{"formula": "ZnTe", "sg": "F-43m", "case": "-1.2% uniaxial strain along [001]", "xc": "PBEsol", "strain energy E_s [meV/atom]": 0.660, "σ (uniaxial, tension positive) [GPa]": -0.502}
{"formula": "ordered Sc₀.₅Al₀.₅N", "sg": "P3m1", "case": "-1% biaxial strain in the (11-20) plane", "xc": "r²SCAN", "strain energy E_s [meV/atom]": 1.998, "mean biaxial stress (tension positive) [GPa]": -2.539}